Computed values

ordered Sc2Ni3Sn0.5Ge1.5 (Pm) by DFT-r2SCAN => density ρ 6.746 g/cm^3, average distance from each atom to its closest neighbor 2.533 Å, a 7.302 Å, unit-cell parameter b 4.185 Å, lattice constant c 7.415 Å, angle β between the conventional lattice vectors a and c 109.3 deg
Ni7Cu2 (P-31m), (11-20) surface plane, 4.3 Å film by DFT-HSE06 (remark: doubtful: the cells may be in different spin or electronic states, so their differences needn't come from the stated change) => magnetic moment 0.67 μ_B/atom
BaIn (Cmcm) by DFT-r2SCAN => a 8.247 Å, unit-cell parameter b 12.69 Å, lattice constant c 5.568 Å, density ρ 5.748 g/cm^3, average distance from each atom to its closest neighbor 3.401 Å, minimum distance between any two atoms 3.272 Å
wurtzite MgSe, neutral Mg-on-Se antisite, 36-atom cell by DFT-r2SCAN (remark: doubtful: a label or description may not fit the structure that was computed) => calculated maximum gap around the Fermi energy 2.258 eV, calculated gap between the highest occupied and lowest unoccupied levels 0.000 eV; vs measured: undoped MgSe (zinc blende, F-43m): band gap = 4.05 eV (300 K)
YbRh2Si2 (I4/mmm), Pd dopant on a Rh site, 1 in 10 by DFT-HSE06 => ΔE_sub 0.85 eV
Ca3Pd2In3Ge (P31m), neutral In vacancy, 27-atom cell, from the pure elements by MACE-MPA-0 (machine-learned potential) => E_form 1.12 eV
ReAu5 (Amm2) by PET-OMat-S (machine-learned potential) => V/N 17.4 A^3/atom
Al6PAs5 (Cm), (010) surface, 18.0 Å film by DFT-HSE06 => calculated VBM–CBM gap 1.61 eV
Ag2Sn3Se8 (C2/m), (110) surface plane, 13.0 Å film by N12 => electron affinity (EA) 4.47 eV
NpIrSn (P-62m), Si substituting for Sn, 1 in 9 by PBEsol+SOC => electronic density of states near the Fermi level (within about 0.4 eV) 1.784 states/eV per atom, net μ_spin per cell 26.11 μ_B, maximum site-projected spin moment 3.015 μ_B, maximum on-site orbital magnetic moment (absolute value) 2.990 μ_B
Ti6NiBi2 (P31m), neutral Ti vacancy (13-fold site), 27-atom cell by DFT (LDA) => electronic density of states near the Fermi level (within about 0.4 eV) 1.182 states/eV per atom
CoAl7 (P2/m) by DFT-r2SCAN => electronic density of states near the Fermi level (within about 0.4 eV) 0.433 states/eV per atom
ordered In0.25Al0.75P0.5Sb0.5 (Cmm2), neutral Sb-on-In antisite, 32-atom cell, from the pure elements by PET-OMat-S+D3(BJ) (machine-learned potential) => E_form 1.30 eV
Pd2AuZn6 (P-62m), neutral Pd-on-Zn antisite (12-fold site), 27-atom cell, from the pure elements by WC (remark: doubtful: it includes the strain energy of another functional's geometry) => E_form -0.44 eV
YIrO4 (P21/c) by DFT-PBEsol => V/N 11.9 A^3/atom
V2W (Fd-3m), Cr dopant on a vanadium site, 1 in 16 by DFT-r2SCAN => ΔE_sub 0.42 eV
SnSSe (P6_3mc), Ga dopant on a Sn site, 1 in 8 by r2SCAN+D3(BJ) => a 3.700 Å, lattice constant c 12.24 Å, mean dopant-site bond length (CN = 6) 2.576 Å, relative variation of the volume per atom -1.567 %
ordered HfTe0.25Se0.75 (C2) by DFT-r2SCAN => E_f -1.13 eV atom⁻¹
PdNb2Se6 (C2/m), Sb dopant on a Se site (site 2 of 3), 1 in 30 by r2SCAN+D3(BJ) => ΔE_sub 1.75 eV
BaPt4In6 (I-42m), (001) surface plane, 10.0 Å film by r2SCAN+SOC => specific surface energy 1.06 J/m²
RuPt2Al4 (R-3m) by DFT-r2SCAN => electronic density of states near the Fermi level (within about 0.2 eV) 0.252 states/eV per atom
FrK2AgAu2Bi2 (C2/m) by DFT-PBEsol => B_0 20 GPa
ZrSn3S7Se (P3m1), neutral S self-interstitial, 36-atom cell, from the pure elements by PET-MAD-S 1.6+D3(BJ) (machine-learned potential) => E_form 1.25 eV
MoCuAl4 (I4/mmm), In substituting for Al, 1 in 16 by DFT (LDA) (remark: doubtful: it includes the strain energy of another functional's geometry) => ΔE_sub 0.49 eV
HfZrC (P3m1), neutral Hf vacancy, 27-atom cell by DFT (LDA) => electronic density of states near the Fermi level (within about 0.4 eV) 0.803 states/eV per atom
MgCu2SiS4 (Pmn2_1), Lu dopant on a Mg site, 1 in 4 by WC (remark: doubtful: it includes the strain energy of another functional's geometry) => ΔE_sub 0.36 eV
A-site-ordered perovskite CaPd3V4O12, Mo dopant on a vanadium site, 1 in 8 by DFT-PBEsol (remark: doubtful) => ΔE_sub 1.44 eV
TiPSe (Immm), (001) surface plane, 12.0 Å film by DFT-PBEsol => calculated VBM–CBM gap 0.00 eV
Pd5Ag (Cmmm), (010) surface plane, 5.9 Å film by DFT-HSE06 => calculated VBM–CBM gap 0.00 eV
AcFI2, Br dopant on an I site in a sheet, 1 in 18 by DFT-PBEsol => ionization energy 6.64 eV
BaCrS2 (P4/nmm) by PBEsol+DMFT => long-time d-shell moment in the paramagnet (maximum over sites) 3.823 μ_B, largest instantaneous d-shell magnetic moment 3.958 μ_B
Fe4IrAl5 (P4/mmm), (110) surface plane, 4.1 Å film by DFT-HSE06 => electronic density of states near the Fermi level (within about 0.2 eV) 0.211 states/eV per atom, maximum site-projected spin moment 3.083 μ_B